F-passivated 2×1 Si(100) surface with each dimer atom capped by a single F, recoil ejection of F from the surface, kick 25° from the outward normal at a random open azimuth to the F atom, which has 1 F-Si bond to the surface and is outermost, 1.18 nm² cell at 0 K; r²SCAN+rVV10 on r²SCAN geometries (remark: the same calculation in r2SCAN missed its lab check on differences between elements' cohesive energies); vertical dissociation energy for removing a neutral fluorine atom at fixed geometry: 5.76 eV
bare α-quartz SiO2(0001), closed by siloxane bridges, recoil ejection of O from the surface, kick 50° from the outward normal at a random open azimuth to the O atom, which has 2 O-Si bonds to the surface and is outermost, 1.44 nm² cell at 0 K; PBEsol on r²SCAN geometries (remark: not checked against measurements); vertical dissociation energy for removing a neutral oxygen atom at fixed geometry: 9.23 eV